First-principles data

Crystal	Space group	System	Theory	Remark	Result
trimolybdenum silicide	No. 223	structure type Cr<sub>3</sub>Si, tensile axis ∥ [111], other σ<sub>ij</sub> = 0	r2SCAN	-	strain energy at 1% tensile strain 1.4 meV atom⁻¹; strain energy at 2.5% tensile strain 8.4 meV atom⁻¹; strain energy at 5% tensile strain 32.2 meV atom⁻¹; strain energy at 7.5% tensile strain 69.0 meV atom⁻¹; strain energy at 10% tensile strain 116.5 meV atom⁻¹; strain energy at 12.5% tensile strain 172.3 meV atom⁻¹
molybdenum	No. 229	cleavage along a (100) plane doped with Cd at Mo sites, 2.52 Cd atoms/nm² (1 per 4 primitive surface cells), charge-neutral supercell, cleaved between atomic layers 1.58 Å apart	RPBE on rescaled r²SCAN geometries	not checked against measurements; may be of another magnetic state	relaxed cleavage energy (sum over both faces) 4.73 J m-2